DFT results

Within DFT-r2SCAN, CuPbP2O7 (P21/c, No. 14) (T = 600 K) is found to have a frequency at 50% cumulative lattice thermal conductivity of 40 cm⁻¹ and a frequency at 90% cumulative lattice thermal conductivity of 333 cm⁻¹.
GeSiON2 (Cm, No. 8) was studied in DFT-r2SCAN, where its maximum longitudinal piezoelectric coefficient e_33* equals 0.32 C/m², its maximum longitudinal piezoelectric coefficient d_33* equals 2.2 pC/N, its largest shear piezoelectric modulus d equals 4.9 pC/N, its magnitude of d_h equals 0.3 pC/N, its maximum longitudinal piezoelectric voltage coefficient g_33* equals 39.4 mV m/N and its max. thickness-mode k² equals 0.6 %.